First-principles data

compound; space group; theory; result
AgAu2Pt; P4/mmm; r²SCAN; "unscreened plasma energy of free electrons 7.18 eV; least unscreened plasma energy over polarisations 6.59 eV; lowest plasmon 23.00 eV; plasmonic quality −ε1/ε2 at 633 nm 0.55; sunlight absorbed by an opaque piece 31 %; daylight through a 10 nm film 29 %"
Ca2CuRh3Sb4; P-4m2; r²SCAN; "unscreened plasma energy of free electrons 4.49 eV; least unscreened plasma energy over polarisations 3.47 eV; lowest plasmon 15.20 eV; plasmonic quality −ε1/ε2 at 633 nm 0.51; sunlight absorbed by an opaque piece 42 %; daylight through a 10 nm film 49 %"
FeNi2W; I4/mmm; r²SCAN; "unscreened plasma energy of free electrons 4.29 eV; least unscreened plasma energy over polarisations 3.94 eV; lowest plasmon 16.48 eV; sunlight absorbed by an opaque piece 41 %; daylight through a 10 nm film 14 %; width of hyperbolic range 0.00 eV"
Pr3NiGa10; Pmmm; r²SCAN; "unscreened plasma energy of free electrons 3.58 eV; least unscreened plasma energy over polarisations 2.12 eV; lowest plasmon 14.02 eV; sunlight absorbed by an opaque piece 43 %; daylight through a 10 nm film 19 %; width of hyperbolic range 0.00 eV"